Simulation summary

Task: estimate the DFT-PBEsol result for a (001)-oriented film of lithium bromide (ca. 14 Å thick, outermost lithium exchanged for copper).
Answer: calculated energy gap 0.76 eV

Q: What does PBE+D3 give for the (0001) surface of β-Si3N4 (P63/m) (7.3 Å film)?
A: The calculated energy gap is 1.77 eV.
As measured, bulk Si3N4 (amorphous) has a band gap of 5.0 eV (approximate value).

Q: What does rev-vdW-DF2 give for the ZnTi$_{4}$As$_{4}$Se(001) surface (I4/mmm) (5.1 Å thin film)?
A: The calculated energy gap is 0.00 eV.

Q: What does DFT-PBE give for a (110)-oriented film of BeAlB (ca. 9 Å thick, outermost aluminum exchanged for magnesium)?
A: The calculated energy gap is 0.00 eV.

Task: estimate the DFT-PBE result for a (100)-oriented film of SrSnP (about 9 Å thick, orientation given in the ordered crystal's axes, with gallium in place of the outermost tin).
Answer: calculated energy gap 0.00 eV

Task: estimate the DFT-r2SCAN result for alpha-copper indium diselenide (remark: doubtful: so small a gap may close between the k-points).
Answer: calculated energy gap 0.04 eV
In the lab, it shows a band gap of 1.0 eV (chalcopyrite, direct).

Task: estimate the DFT-PBE result for the cubic strontium disilicide(001) surface (9.7 Å thin film).
Answer: calculated energy gap 0.00 eV
When bulk SrSi2 (SrSi2 type, P4332) is measured, the band gap is 0.04 eV (thermal gap from carrier density at 180-300 K, Hall carrier density).

Q: What does DFT-HSE06 give for GeCN$_{2}$O (Cc)?
A: The calculated energy gap is 5.76 eV.